Compound & Symmetry & System & Functional & Electron affinity χ [eV] & lab value \\
\hline
rhombohedral GeSi3C3Sn(11-20) surface & R3m & film thickness 6.7 Å & r2SCAN meta-GGA & 4.31 & - \\
tetragonal Sc4InN5(110) surface & I4/mmm & film thickness 9.0 Å & WC & 2.82 & - \\
Cd3SSeTe & P3m1 & (11-20) surface, 4.4 Å film & DFT (PBE) & 3.74 & - \\
orthorhombic InI(001) surface & Cmcm & film thickness 9.3 Å & r2SCAN meta-GGA & 3.36 & - \\
orthorhombic MgZnO2(100) surface & Pmn2_1 & film thickness 6.5 Å & DFT (PBEsol) & 3.57 & - \\
monoclinic Ru2GaP(100) surface & P2_1 & film thickness 4.7 Å & DFT (PBEsol) & 4.70 & - \\
2H-GaSb(10-10) surface & - & film thickness 14.9 Å & DFT-LDA & 4.20 & GaSb (zinc blende, F-43m): electron affinity 4.06 eV \\
beta-Si3N4(0001) surface & P6_3/m & film thickness 5.9 Å & DFT-LDA & 4.14 & Si3N4 (amorphous): electron affinity 2 eV \\
rhombohedral RbO3Cl(11-20) surface & R3m & film thickness 12.1 Å & HSE06@PBE & 0.84 & - \\
orthorhombic CsI3(010) surface & Pnma & film thickness 6.8 Å & SCAN & 3.75 & - \\
rock-salt ScN & Fm-3m & (110) surface, 9.5 Å film & AM05 & 2.58 & - \\
monoclinic Sc3Ga2N5(100) surface & C2/m & film thickness 13.5 Å & DFT (PBEsol) & 3.52 & - \\
rhombohedral Sb2S3 & R-3m & 2D sheet, 1-layer slab & r2SCAN meta-GGA & 4.99 & - \\
rhombohedral CuYOS(11-20) surface & R3m & film thickness 9.5 Å & HSEsol & 2.18 & - \\
SnSi2 & Imma & (110) surface, 9.7 Å film, hydrogen-capped & DFT-LDA & 3.83 & - \\
Hf3Zr2S10 & C2/m & sheet, 1 layer & DFT-LDA & 5.48 & - \\